DFT results

[rev-vdW-DF2] 2H-tungsten disulphide (P63/mmc, hexagonal), sheet, 2L: average electron effective mass = 0.61 mₑ
[PBEsol+D3] CdHgZn2Se2S2 (Pm, monoclinic): average electron effective mass = 0.06 mₑ
[PBE+D2] 3R-molybdenum(IV) sulfide, sheet, 2L (remark: doubtful): average electron effective mass = 0.78 mₑ
[r2SCAN+rVV10] beta-zirconium chloronitride, sheet, 2L: average electron effective mass = 0.54 mₑ
[PBE+D3(BJ)] WMoSTe3 (Pmn21): average electron effective mass = 0.68 mₑ
[DFT (PBE)] CsNaF2 (R-3m): average electron effective mass = 0.44 mₑ
[rVV10] Ge4NF4Cl (Cm, monoclinic), sheet, 2L: average electron effective mass = 3.88 mₑ
[DFT (LDA)] ScBiSb2Te6 (Pm, monoclinic), sheet, 2L (remark: doubtful): average electron effective mass = 0.27 mₑ